First-principles data

Crystal, Space group, System, Functional, Remark, Result, observed
monoclinic ordered CuIn0.5Al0.5O2, "C2/m, No. 12", -, DFT (PBE), doubtful: it includes the strain energy of another functional's geometry, formation energy per atom -1.54 eV per atom, -
AuAg2, P-3m1, "In substituting for Ag, 5.56% In", DFT (PBE), "doubtful: the k-mesh, or the interpolation on it, may be too coarse", average DOS within approximately ±0.4 eV of the Fermi level 0.247 states/eV per atom, -
ZrTiO4, P2/c, -, rigid-ion Morse (force field), -, atomic volume 12.8 Å^3/atom, -
YAuPb, -, "(110) film, about 10 Å thick, with Hg for the outermost Au", DFT (r2SCAN), -, average DOS within approximately ±0.2 eV of the Fermi level 0.617 states/eV per atom, -
monoclinic LaIr3, "C2/m, No. 12", "neutral La vacancy defect (20-fold site), 36-atom cell, Ir-rich", PET-MAD-S 1.6 (machine-learned potential), -, formation energy 2.79 eV, -
orthorhombic PtPd3Ni2Si3, "Amm2, No. 38", "neutral Pd vacancy defect (site 2 of 2), 36-atom cell", DFT (PBE), -, average DOS within approximately ±0.4 eV of the Fermi level 0.254 states/eV per atom, -
(1 0 0) tetragonal LaCu2Sn2 surface, "P4/nmm, No. 129", 8.9 Å film, PBE+D3(BJ), doubtful: it includes the strain energy of another functional's geometry, surface energy per unit area 1.25 J m⁻², -
tetragonal SrTiO3, I4/mcm, "neutral O vacancy (4-fold site), 40-atom cell", rSCAN, "doubtful: the moment doesn't fit the electron count, so bands are partly filled on this k-mesh", total spin magnetic moment of the cell 0.707 Bohr magnetons; largest atomic spin magnetic moment 0.108 Bohr magnetons, -
orthorhombic SrPbHfTiO6, "Pmm2, No. 25", -, SevenNet-l3i5 (machine-learned potential), -, isotropic shear modulus μ (Hill approximation) 51.04 GPa; E_VRH 134.3 GPa; highest zone-center phonon frequency of the computed cell 757.3 cm-1, -
cubic Si4Ge3C, "P-43m, No. 215", -, GFN1-xTB (tight binding), -, polycrystalline P-wave velocity 6.657 km s⁻¹; v_t (polycrystal) 3.573 km s⁻¹; Debye temperature from elastic wave velocities 441.4 K, -
ZrWC, P3m1, "(11-20) surface, 4.7 Å film", PET-MAD-S 1.6 (machine-learned potential), -, surface energy per unit area 2.87 J m⁻², -
(1 0 1) tetragonal ZnIn2 surface, "I4/mcm, No. 140", 4.2 Å film, DFT (PBE), -, average DOS within approximately ±0.2 eV of the Fermi level 0.557 states/eV per atom, -
hexagonal zirconium nitride, "P6_3/mmc, No. 194", -, DFT (PBEsol), -, average DOS within approximately ±0.2 eV of the Fermi level 0.261 states/eV per atom; mean Fermi speed 4.744 10⁵ m/s, -
Pb5SeTe4, C2/m, "(100) surface, 19.8 Å film", DFT (PBE), -, surface energy per unit area 0.29 J m⁻², -
trigonal YSc2N3, "P-3m1, No. 164", "neutral H interstitial, 24-atom cell, from the pure elements", DFT-LDA, doubtful: it includes the strain energy of another functional's geometry, formation energy 0.24 eV, -
monoclinic Ba3CdFe2O6, "C2/m, No. 12", -, DFT (r2SCAN), -, net magnetization 0.63 μ_B/atom, -
SiGeO4, F-43m, -, revPBE+D3(BJ), doubtful: it includes the strain energy of another functional's geometry, SiO2–GeO2 mixing energy (Fd-3m endmembers as reference) 5.681 meV atom⁻¹, -
wurtzite AlP, P63mc, "(11-20) surface, 3.9 Å film", DFT (PBEsol), -, conduction band minimum below the vacuum level 3.86 eV, -
(11-20) rhombohedral CoNi surface, "R-3m, No. 166", 6.1 Å film, r2SCAN+rVV10, -, work function φ 4.47 eV, -
(11-20) trigonal CoCuGa3 surface, "P3m1, No. 156", 4.1 Å film, DFT (PBE), -, average DOS within approximately ±0.2 eV of the Fermi level 0.659 states/eV per atom, -
hexagonal RbLi4La, "P6/mmm, No. 191", -, DFT (PBE), -, average DOS within approximately ±0.2 eV of the Fermi level 0.869 states/eV per atom, -
monoclinic Sn2CSi5, "Cm, No. 8", -, hybrid DFT (HSE06), "doubtful: the step to a band edge, which was taken from another method's bands, may not hold here", calculated band-gap energy 0.00 eV, -
TiCrAlC, P-3m1, -, DFT (PBE), -, formation energy per atom -0.47 eV per atom, -
trigonal RuCoCu2, "P3m1, No. 156", -, PET-OMat-S (machine-learned potential), -, isotropic shear modulus μ (Hill approximation) 75.80 GPa; E_VRH 197.8 GPa; elastic constant C11 296.2 GPa; elastic constant C12 127.2 GPa; elastic constant C13 98.26 GPa; elastic constant C33 280.8 GPa, -
(11-20) trigonal B3PAsSb surface, "P3m1, No. 156", 5.1 Å film, DFT-LDA, -, work function φ 5.69 eV, -
(1 1 0) cubic Ba2AgSb surface, "Fm-3m, No. 225", 11.6 Å film, DFT (r2SCAN), -, conduction band minimum below the vacuum level 2.52 eV, -
cubic ordered GaAs0.75P0.25, "P-43m, No. 215", "neutral P vacancy defect, 32-atom cell", rSCAN, doubtful, total spin magnetic moment of the cell 0.333 Bohr magnetons; largest atomic spin magnetic moment 0.022 Bohr magnetons, -
monoclinic tungsten sulfoselenide, "C2/m, No. 12", "sheet, 3 layers", PBE+D3(BJ), -, cleavage energy E_cl 0.58 J m⁻², -
rutile tin dioxide, "P4_2/mnm, No. 136", -, PBEsol+D3, doubtful: it includes the strain energy of another functional's geometry, formation energy per atom -1.83 eV per atom, "formation enthalpy -138.8 kcal/mol, or -2.006 eV/atom (rutile)"
Janus PtSSe, P3m1, "neutral S interstitial, 27-atom cell", PBE+D3(BJ), -, average DOS within approximately ±0.4 eV of the Fermi level 0.283 states/eV per atom, -
rhombohedral indium gallium zinc oxide, "R3m, No. 160", -, DFT (PBEsol), -, length of lattice vector a 3.315 Å; unit-cell parameter c 25.75 Å, -
(11-20) rhombohedral ordered In0.5Ga0.5Te surface, "R-3m, No. 166", 6.3 Å film, DFT (PBEsol), doubtful, shortest interatomic distance 2.576 Å, -